Calculated properties

1. zinc blende BAs, C atom occupying a B lattice site, q = +1: DFT (PBEsol) distance from C to As (the 4 nearest As) 2.05 Å, stretching force constant between C and As (the 4 nearest As) 6.4 eV/Å²